Simulation summary

Compound	Space group	Functional	Plasma frequency [eV]	Rms Fermi velocity [×10⁵ m/s]	Resistivity times mean free path [×10⁻¹⁶ Ω m²]	Lowest plasma frequency [eV]	Highest plasma frequency [eV]	Resistivity times mean free path along best axis [×10⁻¹⁶ Ω m²]
Sr2Sc3Bi4	P21/c	r2SCAN+rVV10	0.82	1.30	105	0.76	0.84	98.9
TbMnSi	P4/nmm	r²SCAN	1.03	1.40	70.3	0.96	1.16	57.4
IrPtGa4	I41/amd	r²SCAN	6.39	8.04	10.5	6.36	6.40	10.1
Sc7Hf	Immm	r²SCAN	1.97	1.79	25.2	1.17	2.71	13.7